DFT results

RuAsO4 in I41md, neutral As vacancy, 24-atom cell, from the pure elements; r2SCAN; formation enthalpy 2.85 eV
CaGe2 in P-3m1, neutral Ge monovacancy (site 2 of 4), germanium-rich, 36 atoms/cell; r2SCAN+SOC (remark: doubtful: it includes the strain energy of another functional's geometry); formation enthalpy 2.31 eV
Hf2RhAu3 in P4mm, neutral Au vacancy (next to 1 Au, 5 Hf and 4 Rh), 24-atom cell, from the pure elements; PBEsol (remark: doubtful); formation enthalpy 2.06 eV
Al3GaP2As2 in Amm2, neutral Al monovacancy (site 2 of 2), pure-element reservoirs, 32-atom supercell; PET-OMat-S (machine-learned potential); formation enthalpy 4.35 eV
MgLa2YN in P4/mmm, neutral Mg vacancy, 30-atom cell, from the pure elements; r2SCAN; formation enthalpy 1.98 eV
KCu2BiCl6 in P-1, neutral Cu vacancy, 30-atom cell, from the pure elements; HSE06 (remark: doubtful: it includes the strain energy of another functional's geometry); formation enthalpy 1.26 eV
Sn4Ag3AuBa2 in P-4m2, neutral Ba monovacancy, pure-element reservoirs, 30-atom supercell; PET-OMAD-S (machine-learned potential); formation enthalpy 3.43 eV
AlMoV6 in Pm-3, neutral Mo monovacancy, pure-element reservoirs, 32-atom supercell; r2SCAN; formation enthalpy 3.04 eV
Zr3Hf3C2N4 in P3m1, neutral Zr monovacancy (site 1 of 3), pure-element reservoirs, 36-atom supercell; r2SCAN+SOC (remark: doubtful: it includes the strain energy of another functional's geometry); formation enthalpy 5.16 eV
NiCO3 in R-3c, neutral C interstitial, pure-element reservoirs, 40-atom supercell; r2SCAN (remark: not the ground state); formation enthalpy 5.56 eV
NbTiCN in P4mm, neutral Nb monovacancy (next to 1 C and 5 N), pure-element reservoirs, 32-atom supercell; PET-OMat-S (machine-learned potential); formation enthalpy 2.50 eV
WV6Ge in Amm2, neutral Ge-on-vanadium antisite defect (site 3 of 4), pure-element reservoirs, 32-atom supercell; SCAN (remark: doubtful: it includes the strain energy of another functional's geometry); formation enthalpy 0.25 eV